a-InGaZnO4 (cooling rate 3 K/ps), In atom (bonded to 6 O; to 5 O without the defect; 3.48 Å from the defect) at interstitial H (charge -1; as H on metal; nearest metals Zn at 1.6 Å, Zn at 1.8 Å, Ga at 3.0 Å, Zn at 3.4 Å and Zn at 3.4 Å)
functional: LAK on r2SCAN geometries
remark: such values missed their lab check, which had only other elements; a learned potential made the glass; usually not the lowest form at this charge; includes a lasting rearrangement of the glass
¹¹⁵In C_Q: 261 MHz